DFT results

Q: What does HSE06 give for rhombohedral Lu₂BiPO₆ (R3m, no. 160)?
A: The conduction-band effective mass is 0.89 m_0.

Task: estimate the r²SCAN result for trigonal CsLiPtF₆ (P312, no. 149) (remark: doubtful).
Answer: conduction-band effective mass 4.99 m_0

Task: estimate the r²SCAN result for monoclinic Zn₃BiI₃ (Pm, no. 6).
Answer: conduction-band effective mass 0.11 m_0

Q: What does MS1 give for Sc2C3N6 (C2/m)?
A: The conduction-band effective mass is 0.92 m_0.

Q: What does GGA-PBEsol give for rhombohedral YMg₂SbO₆ (R3, no. 146)?
A: The conduction-band effective mass is 0.43 m_0.

Task: estimate the LDA result for In2Al4P3As3 (P3m1).
Answer: conduction-band effective mass 0.32 m_0

Q: What does HSE06 give for monoclinic B₄N₃P (Cm, no. 8)?
A: The conduction-band effective mass is 0.35 m_0.

Task: estimate the r²SCAN result for ZnInGaSe3Te (P1).
Answer: conduction-band effective mass 0.16 m_0

Q: What does GGA-PBEsol give for tetragonal Fr₅HF₄ (I4/m, no. 87)?
A: The conduction-band effective mass is 0.63 m_0.

Q: What does HSE06 give for orthorhombic Ca₅SSe₄ (Immm, no. 71) (remark: doubtful)?
A: The conduction-band effective mass is 0.38 m_0.

Q: What does HLE17 give for rhombohedral In₂Al₃P₂As₃ (R3m, no. 160)?
A: The conduction-band effective mass is 0.11 m_0.

Q: What does LDA give for monoclinic Y₂Se₃ (P2₁/m, no. 11) (remark: doubtful)?
A: The conduction-band effective mass is 0.47 m_0.

Task: estimate the optB86b-vdW result for monoclinic Ca₄Mg₄SeSTe₆ (Pm, no. 6).
Answer: conduction-band effective mass 0.25 m_0

Q: What does GGA-PBEsol give for triclinic MgSc₂Se₂Te₂ (P1, no. 1)?
A: The conduction-band effective mass is 1.35 m_0.

Q: What does vdW-DF3-opt1 give for monoclinic Sr₂CdI₆ (C2/m, no. 12)?
A: The conduction-band effective mass is 0.36 m_0.

Q: What does AM05 give for tetragonal Ag₂ZnSiO₄ (I-4, no. 82)?
A: The conduction-band effective mass is 0.29 m_0.

Task: estimate the PBEsol+SOC result for RbK3Po2 (P-4m2).
Answer: conduction-band effective mass 0.22 m_0

Q: What does GGA-PBEsol give for monoclinic LuNbO₄ (P2₁/c, no. 14) (remark: doubtful)?
A: The conduction-band effective mass is 0.66 m_0.

Task: estimate the GGA-PBEsol result for tetragonal PoAlGaO₄ (I-4m2, no. 119).
Answer: conduction-band effective mass 0.47 m_0

Task: estimate the LDA result for orthorhombic Al₄GaP₃Se₃ (Pmm2, no. 25).
Answer: conduction-band effective mass 0.39 m_0

Task: estimate the mTASK result for B3PAsSb (P3m1).
Answer: conduction-band effective mass 0.30 m_0

Q: What does optB86b-vdW give for rhombohedral Pb₃SnSTe₃ (R3m, no. 160)?
A: The conduction-band effective mass is 0.13 m_0.

Task: estimate the r²SCAN result for monoclinic RbBe₂F₅ (C2, no. 5).
Answer: conduction-band effective mass 0.58 m_0

Q: What does vdW-DF2 give for BaCaPtO3 (C2/m) (remark: doubtful)?
A: The conduction-band effective mass is 0.45 m_0.

Task: estimate the r²SCAN result for tetragonal Zn₂SiO₄ (I-42m, no. 121).
Answer: conduction-band effective mass 0.37 m_0

Q: What does MGGAC give for orthorhombic Mg₂Cl₃Br (Pmm2, no. 25)?
A: The conduction-band effective mass is 0.42 m_0.

Q: What does GGA-PBEsol give for orthorhombic SnSi₃O₈ (Pmmm, no. 47)?
A: The conduction-band effective mass is 0.35 m_0.

Q: What does optB88-vdW give for triclinic MgInAlSe₃S (P1, no. 1)?
A: The conduction-band effective mass is 0.22 m_0.

Task: estimate the GGA-PBEsol result for rhombohedral NaIrSe₂ (R3m, no. 160).
Answer: conduction-band effective mass 0.26 m_0

Q: What does r²SCAN give for NaLa2TaO6 (R3) (remark: doubtful)?
A: The conduction-band effective mass is 3.05 m_0.

Q: What does r²SCAN give for monoclinic Sr₅N₂S₂ (C2/m, no. 12)?
A: The conduction-band effective mass is 0.32 m_0.

Q: What does r²SCAN give for monoclinic Li₂YScSe₄ (P2/m, no. 10) (remark: doubtful)?
A: The conduction-band effective mass is 0.56 m_0.